ScTi2Si6 (Cmcm, No. 63), (0 1 0) slab by the study of adsorption in HSE06 (starting from r2SCAN's structures) -> adsorption energy of Cl by HSE06 -1.06 eV, adsorption energy of OH by HSE06 -0.57 eV, adsorption energy of Cl less that of OH by HSE06 -0.49 eV
Ni2GeP (Pbca, No. 61), (0 1 0) slab by the study of adsorption in HSE06 (starting from r2SCAN's structures) -> adsorption energy of Cl by HSE06 -0.93 eV, adsorption energy of OH by HSE06 -0.28 eV, adsorption energy of Cl less that of OH by HSE06 -0.65 eV
delta′-Ti2N, (1 0 0) slab by the study of adsorption in HSE06 (starting from r2SCAN's structures) -> adsorption energy of Cl by HSE06 -2.77 eV
Mg2Zn (P-3, No. 147), (0001) slab by the study of adsorption in HSE06 (starting from r2SCAN's structures) -> adsorption energy of Cl by HSE06 -1.67 eV
ZnAl (R-3m), (10-14) surface by the study of adsorption in HSE06 (starting from r2SCAN's structures) -> adsorption energy of Cl by HSE06 -1.23 eV
Mg4Ti3N4 (P-3m1, No. 164), (0001) slab by the study of adsorption in HSE06 (starting from r2SCAN's structures) -> adsorption energy of Cl by HSE06 -2.13 eV, adsorption energy of OH by HSE06 -2.07 eV, adsorption energy of Cl less that of OH by HSE06 -0.06 eV
Pt2TiAl (P6_3/mmc, No. 194), (11-20) slab by the study of adsorption in HSE06 (starting from r2SCAN's structures) -> adsorption energy of Cl by HSE06 -1.91 eV
Mg2Ti5N4 (P-3m1, No. 164), (0001) slab by the study of adsorption in HSE06 (starting from r2SCAN's structures) -> adsorption energy of Cl by HSE06 -1.98 eV, adsorption energy of OH by HSE06 -1.67 eV, adsorption energy of Cl less that of OH by HSE06 -0.30 eV